1. PdAu5In2 (Pbam), neutral Pd vacancy, 32-atom cell: hybrid DFT (HSE06) density of states N(E) averaged over approximately E_F ± 0.4 eV 0.284 states/eV per atom
2. Ti3In2 (R-3m), (10-11) surface, 7.8 Å film: HISS (remark: doubtful) work function Φ 4.25 eV
3. tetragonal Cu1 Ga1 Ta4 (I422): hybrid DFT (HSE06) density of states N(E) averaged over approximately E_F ± 0.4 eV 0.491 states/eV per atom
4. WMo4S5Se5 (Cm): HSE06+D3(BJ) theoretical E_g (direct) 1.893 eV